Computed values

- OH2 on S's site in free-standing monolayer 2H-MoS2: hybrid DFT (HSE06) (remark: the same atoms are lower as another defect; such sites, shapes and spins missed their lab check) net spin moment (charge +2) 0.0 μB, net spin moment (charge +1) 1 μB, net spin moment (charge 0) 0.0 μB, net spin moment (charge -1) 1 μB
- HfO2 in the polar orthorhombic Pca2₁ phase with Y on 12.5% of the cation sublattice, layered by filling adjacent cation planes ⊥ b in turn, and charge-compensating vacancies on 3.12% of O sites, stress-free, Hf28Y4O62 cell, uniform polarization reversal with oxygen crossing the cation planes, through Pbcm: HSE06 on r²SCAN+rVV10 geometries (remark: not checked against measurements) switching barrier 188.9 meV per formula unit
- gallium nitride (GaN), Mn–Ca defect pair (Mn_Ga–Ca_Ga), net spin 3 μB at charge 0 and 4 μB at charge -1: hybrid DFT (HSE06) (remark: such barriers missed their lab check, and real ones can be far lower) classical capture barrier from the configuration-coordinate curves (electron capture at charge 0) 0.42 eV, Marcus capture barrier (electron capture at charge 0) 0.54 eV, Marcus capture barrier (hole capture at charge -1) 0.18 eV
- pristine Al(111), ordered monolayer of the amine C18H39N (R-NH2 → RNH2*, R = octadecyl), 4.15 molecules per nm², 2 per cell: optB88-vdW on rev-vdW-DF2 geometries (remark: not checked against measurements; noisy by about 0.05 eV) work function of the uncoated surface 4.21 eV
- Si2H6 on the Si-terminated tetragonal WSi2(112) surface at an initial Cl coverage of 8.0 atoms/nm², 1.24 nm² cell: RPBE//rev-vdW-DF2 (remark: the same calculation in rev-vdW-DF2 missed its lab check on clean surfaces; the surface itself rearranges; the layer has a lower arrangement that the search missed; may include a further rebuilding of the surface) adsorption energy (negative if bound) 0.24 eV, change in adsorption energy from the clean surface (positive if weaker) 0.04 eV
- 4H-SiC (P63mc), Mg on Si's site next to interstitial C, 4H polytype, charge -1, spin 1/2, on the quasi-cubic site of Si, about Cs symmetry, nucleus: C with 3 Si at 1.82 Å and 1 Mg at 2.05 Å, 2.95 Å from the atom with the most spin, mean of 2 alike: hybrid DFT (HSE06) principal ¹³C hyperfine value (smallest in size) 6.47 MHz, principal ¹³C hyperfine value (middle in size) 6.68 MHz, principal ¹³C hyperfine value (largest in size) 10.6 MHz, core-polarization part of the isotropic ¹³C hyperfine coupling -0.85 MHz
- amorphous In-Ga oxide (In:Ga = 1:2), O atom (neighbours Ga at 1.83 Å (which has 4 O), Ga at 1.90 Å (3 O), In at 2.11 Å (5 O); 2.42 Å from the defect) at an O vacancy holding one H (charge +1; as H on metal; the missing O was bonded to 1 In and 2 Ga; nearest metals Ga at 1.7 Å, In at 2.2 Å, Ga at 2.4 Å, In at 3.2 Å and Ga at 3.6 Å): HSE06 on r²SCAN geometries (remark: such values missed their lab check; a learned potential made the glass) quadrupole coupling C_Q of ¹⁷O 4.84 MHz, field-gradient asymmetry η 0.22
- adsorbed CHCHCHCHCHCCHCH splitting into adsorbed CHCHCCHCH and CHCHCH on the η2-CuAl(001) slab (Al/Cu-terminated, axes b < c < a): optB88-vdW//rev-vdW-DF2 (remark: not checked against measurements) reaction energy (each species adsorbed separately) -0.22 eV
- baddeleyite-type hafnia, Se dopant on an O site, charge -1, spin 1/2, on the O site with 3 Hf at a mean 2.08 Å, about C1 symmetry: r²SCAN on HSE06 geometries net spin on all the Hf atoms 0.67 electrons, net spin on all the O atoms 0.32 electrons, net spin on all the Se atoms 0.01 electrons
- cassiterite (tin dioxide), S dopant on an O site, charge +1, spin 1/2, about C2v symmetry, nucleus: Sn with 5 O at 1.96 to 2.10 Å and 1 S at 2.40 Å, 2.4 Å from the atom with the most spin, mean of 2 alike: PBEsol on HSE06 geometries (remark: this charge is never the stable one; the isotropic part lacks core polarization) isotropic ¹¹⁹Sn hyperfine coupling a 123 MHz, axial ¹¹⁹Sn hyperfine coupling b (A∥ = a + 2b) 3.40 MHz
- association complex formed by MoO2(C2H5)Cl and Zn(C2H5)2 in the gas phase before they exchange ligands to yield MoO2(C2H5)2 and Zn(C2H5)Cl, singlet: PBE0-D3(BJ)//ωB97X-D3(BJ) (remark: not checked against measurements) enthalpy at 298 K relative to the separated reactants -23.0 kJ/mol
- β-Ga2O3 (C2/m) with substitutional Te_Ga at a concentration of 1.6×10²¹ cm⁻³ (4.17% of Ga sites), periodic array of neutral dopants, site beside 6 O, at the undoped r2SCAN lattice, site symmetry m, no spin-orbit coupling: LAK on r²SCAN geometries (remark: not checked against measurements; another form is close in energy, and other methods may prefer it; the conduction band edge is ill-defined) shift on doping of the lowest level into which the conduction band edge splits (minority spin) -2.110 eV, spectral weight of the lowest level into which the conduction band edge splits (minority spin) 23 %, shift on doping of the second-lowest level into which the conduction band edge splits (minority spin) 0.392 eV, spectral weight of the second-lowest level into which the conduction band edge splits (minority spin) 74 %
- V_N–Cl complex near the interface of SiO2 with Si3N4, 1.1 Å into the amorphous SiO2 from interface 1: DFT (r2SCAN) (remark: one site in one model; shallow levels aren't counted) stable charge with the Fermi level at the CBM of amorphous Si3N4 0.00 e
- Mg-substituted Pbca HfO2 (antipolar orthorhombic), Mg/(all cations) = 6.25%, compensating O vacancy site fraction = 3.12%, clamped to the polar phase's (111) plane at -2% biaxial strain, in its own lowest orientation, one quasi-random Hf30Mg2O62 cell: DFT (r2SCAN) (remark: not checked against measurements) shortest edge of the pseudocubic cell 4.988 Å, middle edge of the pseudocubic cell 5.054 Å, longest edge of the pseudocubic cell 5.169 Å
- oxidation of the Ge-Sn bond in the GeSn cluster model Ge(OH)3-SnH3 by aqueous peracetic acid, 3 further explicit waters, etchant at 1 mol/L, multistep oxidation: ωB97M-V/SMD//B3LYP-D4 (remark: this method missed its lab check) gas-phase electronic part of the Gibbs energy barrier at 25 °C -9.6 kJ/mol, zero-point part of the Gibbs energy barrier at 25 °C 4.7 kJ/mol, thermal enthalpy part of the Gibbs energy barrier at 25 °C -2.3 kJ/mol, entropic (-TΔS) part of the Gibbs energy barrier at 25 °C 61.2 kJ/mol
- Ir(111)-(2×2)-O (θ = 1/4, fcc sites), Cl atom (in Cl3MoO; bonded to Mo; one of 2 alike) of reacted MoOCl4 (split into Cl3MoO (on Ir and O) and Cl (on Ir)), coverage 0.98 per nm²: r²SCAN on r²SCAN+rVV10 geometries (remark: other products may be lower) Bader charge of Cl (ground state) -0.45 e, Bader charge of Cl (with the core hole, counting its charge) 0.06 e, adsorbate's gain of Bader electrons with the core hole (which overstates the charge transfer) 0.79, range of the initial-state Cl 2p3/2 shifts over the like atoms (highest less lowest) 0.13 eV
- C (Fd-3m), B on C's site next to Be on C's site, in its lowest form at each charge: DFT (r2SCAN) lowest principal value of the elastic dipole (positive if it expands the crystal) (charge -1, Fermi level at the valence band top) 4.9 eV, middle principal value of the elastic dipole (positive if it expands the crystal) (charge -1, Fermi level at the valence band top) 22.3 eV, highest principal value of the elastic dipole (positive if it expands the crystal) (charge -1, Fermi level at the valence band top) 22.3 eV
- clean AlN(10-10), C atom (in C6H14N; bonded to 3 H and C; C-C 1.53 Å; one of 2 alike) of the adsorbed product of the step SiH3(NiPr2) → SiH3* + NiPr2*, coverage 1.08 per nm²: r²SCAN on r²SCAN+rVV10 geometries (remark: the product may have lower forms) Bader charge of C (ground state) -0.17 e, Bader charge of C (with the core hole, counting its charge) -1.21 e, adsorbate's gain of Bader electrons with the core hole (which overstates the charge transfer) 0.17, range of the initial-state C 1s shifts over the like atoms (highest less lowest) 0.08 eV
- ligand-exchange equilibrium [Ga(H2O)6]³⁺ + C6H8N3O2⁻ ⇄ [Ga(C6H8N3O2)(H2O)3]²⁺ + 3 H2O in aqueous medium, ligand, in any protonation state: L-histidinate: ωB97M-V/SMD//B3LYP-D4 with no outer waters (remark: this method missed its lab check; the method's mean absolute error on like measurements is 9.3 log units) log10 of the binding constant at 25 °C 30.1, standard Gibbs energy of reaction at 25 °C -171.6 kJ/mol
- amorphous In-Ga-Zn oxide (In:Ga:Zn = 1:3:6), Zn atom (bonded to 4 O at 1.90 to 2.04 Å), defect-free, quenched sample 7: DFT (r2SCAN) (remark: such values missed their lab check; a learned potential made the glass) quadrupole coupling C_Q of ⁶⁷Zn 19.7 MHz, field-gradient asymmetry η 0.80
- Os_1 on Au(100): transition-state theory on PBEsol with r²SCAN+rVV10's prefactor (remark: the same calculation in r2SCAN+rVV10 missed its lab check on barriers; the adatom is metastable, as it's lower once it enters or rearranges the surface) rate per path of hopping in the easiest direction (25 °C) 1.1e-16 s⁻¹, rate per path of hopping in the easiest direction (100 °C) 5.8e-11 s⁻¹, rate per path of hopping in the easiest direction (250 °C) 0.00020 s⁻¹, rate per path of hopping in the easiest direction (400 °C) 0.85 s⁻¹
- a-InGaZnO (In:Ga:Zn = 1:2:1), O atom (bonded to 1 In, 2 Ga and 1 Zn; 3.18 Å from the defect) at an O vacancy (charge +2; the missing O was bonded to 1 In and 2 Ga; nearest metals Ga at 2.0 Å, In at 2.4 Å, Ga at 3.0 Å, Ga at 3.1 Å and Ga at 3.2 Å): LAK on r²SCAN geometries (remark: such values missed their lab check; a learned potential made the glass) quadrupole coupling C_Q of ¹⁷O 2.11 MHz
- CH3-precovered Rh(211) (7.5 CH3 per nm²) with adsorbed Al(CH3)3, 1.07 nm² cell: rev-vdW-DF2 (remark: an adsorbed state may be short-lived; it may split as it lands) net Bader charge on the adsorbate -0.01 e, work function change on adsorption 0.21 eV, highest harmonic wavenumber of the adsorbate 3011 cm-1
- amorphous Ga-Zn oxide (Ga:Zn = 1:1), Ga atom (bonded to 4 O; 3.55 Å from the defect) at an O vacancy (charge +2; the missing O was bonded to 2 Ga and 1 Zn; nearest metals Zn at 2.0 Å, Ga at 2.2 Å, Ga at 2.9 Å, Zn at 3.3 Å and Ga at 3.5 Å): LAK on r²SCAN geometries (remark: such values missed their lab check; a learned potential made the glass) quadrupole coupling C_Q of ⁷¹Ga -17.6 MHz
- Au₁ on hydroxylated α-Al2O3(0001) (15.3 bridging OH nm⁻²): DFT-PBEsol (remark: the same calculation in r2SCAN+rVV10 missed its lab check on barriers) hopping diffusion barrier in the easiest direction 0.419 eV, hopping diffusion barrier in the second easiest direction 0.589 eV
- reaction Hf(MeCp)(NH2)* + H* → Hf(NH2)* + MeCpH* on Hf/N-terminated HfN(100), MeCpH: 1-methylcyclopentadiene: optB88-vdW//rev-vdW-DF2 (remark: this method puts whole depositions too far uphill) reaction energy (each species adsorbed separately) 1.90 eV
- Si(111), with one OH on each top Si atom, ordered monolayer of the silanetriol C10H7F17O3Si (O-H* + R-Si(OH)3 → O-Si(OH)2R* + H2O, R = 1H,1H,2H,2H-perfluorodecyl), 2.61 molecules per nm², 1 per cell: BEEF-vdW on rev-vdW-DF2 geometries (remark: this kind of calculation missed its lab check; such changes were mostly too negative; the silanes aren't cross-linked) change in work function on coating (the step in the vacuum level, with no band bending) 0.38 eV
- Ta3N5 in non-crystalline form, reaction Ta-N + HCl → Ta-Cl + H-N of one molecule with one Ta-N bond, at one 2.06 Å bond picked as typical, with the attacked Ta bonded to 5 N, and the leaving N to 4 Ta at angles of 100°, 112° and 134° to the bond, in the product: r²SCAN+rVV10 (remark: a learned potential made the glass; other bonds change too; the molecule splits at another bond first; the attacked bond doesn't fully break) distance from the attacked Ta to the leaving N 2.09 Å, distance from the attacked Ta to the molecule's Cl 2.81 Å, distance from the molecule's Cl to the transferred H 4.79 Å, distance from the leaving N to the transferred H 1.04 Å
- sigma-9 (114)[1-10] symmetric tilt grain boundary in bcc W containing Ti, one solute atom per 0.85 nm²: DFT (r2SCAN) (remark: not checked against measurements) free-surface segregation energy from a substitutional site in bulk W (negative if bound) (solute left where the cleavage finds it) -0.53 eV
- aluminum arsenide (AlAs), Ga_i migration, path: the lowest for long-range travel, charge +1: DFT-PBEsol (remark: not checked against measurements) migration barrier 1.41 eV, migration volume (positive if pressure raises the barrier) 7.2 Å³, slope of the migration barrier with tensile biaxial strain in the (001) plane (minimum over orientations) -39 meV/%, slope of the migration barrier with tensile biaxial strain in the (001) plane (maximum over orientations) -19 meV/%, slope of the migration barrier with tensile strain under uniaxial stress along [110] (minimum over orientations) -74 meV/%, slope of the migration barrier with tensile strain under uniaxial stress along [110] (maximum over orientations) 36 meV/%
- formerly bare ZrN(100) after exchanging 4.8 N per nm² for F at 3 F per N, removal of one surface atom as ZrF(g), 0.84 nm² cell: r²SCAN+rVV10 (remark: not checked against measurements; a rebuilt layer, which a real surface needn't reach; an upper bound; its electronic state is in doubt) removal energy (at the easiest site found, with any ligands taken from the surface) 5.09 eV
- monoclinic gallium(III) oxide, Zr–Be defect pair (Zr_Ga–Be_Ga), charge 0, on the Ga site with 4 O at 1.84 to 1.87 Å and the Ga site with 6 O at 1.94 to 2.08 Å: DFT (r2SCAN) Bader charge of Ga (one atom 4.3 Å from the defect's centre) 2.00 e, Bader charge of Ga (one atom 4.7 Å from the defect's centre) 1.99 e